DFT results

formula & space group & method & calculated E$_{gap}$ [eV] \\
\hline
rhombohedral ZrHf$_3$CN$_2$ & R3m & HSE06 & 0.00 \\